DFT results

With PET-OMAD-S (machine-learned potential), we obtain for Nb$_2$AsP (#8) a bulk modulus of 167 GPa.

With PBE+D3, we obtain for ε-Ag$_3$Sn (#59) a density of states within about 0.2 eV of the Fermi level of 0.289 states/eV per atom.